a rearranged form of amorphous InGaZnO4 with OH, after adsorbing 1.7 HF per nm² (1.16 nm² cell) was studied in r²SCAN+rVV10 (remark: a rebuilt layer, which a real surface needn't reach; one patch of a glass that a learned potential made), where its Q_Bader (mean) of added F bound to 1 Ga equals -0.77 e and its ⟨d(F–Ga)⟩ for added F bonded to 1 Ga equals 1.809 angstrom.
Within optB88-vdW//r²SCAN+rVV10, the reaction O-H* + HfI4 → O-HfI3* + HI at a full inhibitor layer of (dimethylamino)trimethylsilane (bound by SiMe3(NMe2) + H* → SiC3H9* + C2H7N; 2.8 per nm²) on amorphous SiO₂ with 4.1 OH/nm² (1.45 nm² cell) (remark: not checked against measurements; an unconfirmed saddle; one patch of a glass that a learned potential made; the slab has a lower form) is found to have an ETS relative to the separated reactants of 1.48 eV, an Ea from the adsorbed state of 2.11 eV and a ΔETS, inhibited minus uninhibited surface, each at its best site of 2.34 eV.